- tetragonal O<sub>3</sub>W (space group P4/nmm, No. 129), point defect V<sub>W</sub>[0], 32-atom cell, W-rich: RPBE (remark: doubtful: it includes the strain energy of another functional's geometry) defect formation energy 17.99 eV
- Ni<sub>4</sub>ZnZr (space group F-43m, No. 216), point defect V<sub>Zr</sub>[0], 24-atom cell, from the pure elements: DFT (PBE) (remark: doubtful: it includes the strain energy of another functional's geometry) defect formation energy 3.52 eV
- AlCWZr (space group P-6m2, No. 187), point defect N<sub>i</sub>[0], 32-atom cell, from the pure elements: r2SCAN meta-GGA (remark: doubtful: it includes the strain energy of another functional's geometry) defect formation energy -0.98 eV
- Na<sub>3</sub>O<sub>3</sub>Sb (space group I-43m, No. 217), point defect V<sub>Sb</sub>[0], 28-atom cell, from the pure elements: rSCAN (remark: doubtful: it includes the strain energy of another functional's geometry) defect formation energy 7.71 eV
- C<sub>3</sub>Hf<sub>2</sub>Ti (space group P-3m1, No. 164), point defect Ti<sub>Hf</sub>[0], 24-atom cell, from the pure elements: r2SCAN meta-GGA defect formation energy 0.47 eV
- Al<sub>2</sub>GaSb<sub>3</sub> (space group P3m1, No. 156), point defect V<sub>Ga</sub>[0], 24-atom cell, from the pure elements: SevenNet-l3i5 (machine-learned potential) defect formation energy 1.14 eV
- galena (PbS) (space group Fm-3m, No. 225), point defect S<sub>i</sub>[0], 32-atom cell, S-rich: MACE-MPA-0 (machine-learned potential) defect formation energy 1.53 eV
- YBa2Cu3O7 (space group Pmmm), neutral Ba vacancy, 26-atom cell, from the pure elements: MACE-MPA-0 (machine-learned potential) defect formation energy 7.07 eV
- NbSi2 (space group P3212), neutral Si vacancy, 27-atom cell, Nb-rich: DFT (PBEsol) defect formation energy 1.95 eV
- AlIn3P2As2 (space group Pm), neutral Al vacancy, 32-atom cell, from the pure elements: PET-OMat-S (machine-learned potential) defect formation energy 4.11 eV
- Bi<sub>2</sub>SnZn (space group R3m, No. 160), point defect Sn<sub>Bi</sub>[0] (next to 1 Sn and 3 Zn), 28-atom cell, from the pure elements: DFT (PBE) defect formation energy 0.31 eV
- C<sub>5</sub>TiZr<sub>4</sub> (space group C2/m, No. 12), point defect V<sub>C</sub>[0] (next to 1 Ti and 5 Zr), 30-atom cell, from the pure elements: DFT (PBEsol) defect formation energy 0.97 eV